Computed values

[SCAN+rVV10] AlCr2Fe (Pmmm, #47), (001) biaxial strain, ε_∥ = +2.4%, ε_⊥ = 0 (remark: doubtful): density of states within about 0.2 eV of the Fermi level = 0.501 states/eV per atom, mean Fermi velocity = 2.979 10⁵ m/s, spin polarisation near the Fermi level = -53.21 %, largest spin moment on one atom = 2.975 μB, energy relative to the unstrained cell = 17.90 meV/atom, mean in-plane stress, positive in tension = 3.142 GPa
[HSE12s] LiMoOsIn (F-43m): density of states within about 0.2 eV of the Fermi level = 0.025 states/eV per atom, shear modulus (Hill average) = 50.10 GPa, Young's modulus (Hill average) = 138.6 GPa, elastic constant C11 = 273.1 GPa, elastic constant C12 = 159.0 GPa, elastic constant C44 = 45.94 GPa
[SCAN] In3Rh2 (P-3m1, #164): density of states within about 0.2 eV of the Fermi level = 0.623 states/eV per atom
[r2SCAN+rVV10] GaIrLa2Sb (P4/mmm, #123): density of states within about 0.2 eV of the Fermi level = 0.454 states/eV per atom
[LAK] CaRuPtSi2 (I-4m2): density of states within about 0.2 eV of the Fermi level = 0.286 states/eV per atom
[r2SCAN+D3(BJ)] 1T-titanium(IV) telluride (P-3m1, #164), +4.5% [1-100]/[11-20] shear strain: density of states within about 0.2 eV of the Fermi level = 0.425 states/eV per atom, mean Fermi velocity = 4.017 10⁵ m/s, energy relative to the unstrained cell = 5.202 meV/atom, shear stress = 1.416 GPa
[optB88-vdW] AsAuC2Mo4 (P-6m2, #187), fixed Ta4AuC2As cell: density of states within about 0.2 eV of the Fermi level = 0.676 states/eV per atom
[r²SCAN] Ag3Pt (C2/m, #12): density of states within about 0.2 eV of the Fermi level = 0.321 states/eV per atom, mean Fermi velocity = 8.965 10⁵ m/s
[r²SCAN] AgLa2Si (Pmmm, #47): density of states within about 0.2 eV of the Fermi level = 0.686 states/eV per atom, mean Fermi velocity = 3.629 10⁵ m/s, Drude plasma energy (mean over directions) = 3.650 eV, resistivity times mean free path, ρλ (mean over directions) = 19.20 10⁻¹⁶ Ω m²
[GGA-PBEsol] PtSi2V2 (P4/mbm, #127), fixed PtNi2Si2 cell: density of states within about 0.2 eV of the Fermi level = 0.844 states/eV per atom
[TPSS] Mo2Nb (Cmcm, #63), 2 GPa: density of states within about 0.2 eV of the Fermi level = 0.511 states/eV per atom
[HSE] Cu2Te2S (C2/m): density of states within about 0.2 eV of the Fermi level = 0.296 states/eV per atom
[DFT-LDA] AgNiP (P4/nmm), on the lattice of MgNiP: density of states within about 0.2 eV of the Fermi level = 0.689 states/eV per atom
[HSE12] Au2SnZn (Pm, #6): density of states within about 0.2 eV of the Fermi level = 0.267 states/eV per atom, mean Fermi velocity = 9.985 10⁵ m/s
[DFT-LDA] MgScZr (P4/nmm): density of states within about 0.2 eV of the Fermi level = 0.935 states/eV per atom
[rev-vdW-DF2] AgNi7 (Fm-3m, #225), fixed Pd7Ag cell (remark: doubtful): density of states within about 0.2 eV of the Fermi level = 2.062 states/eV per atom